Sr incorporated on the Mo sublattice in majindeite (Mg2Mo3O8) (1 of 6 replaced) was studied in r2SCAN (remark: doubtful: the reference from which the result counts may be unsound), where its change in volume per atom equals 4.073 %.
A neutral native Sc interstitial in InS4Sc8 (I4/m) (cell size N_atoms = 26) was studied in OFR2, where its density of states within about 0.4 eV of the Fermi level equals 0.749 states/eV per atom.